1. Hf₄Cr₂ZnCd (Pmmm), 2:2 superlattice: DFT-r2SCAN average distance between Cd and its 14 nearest neighbours 3.138 angstrom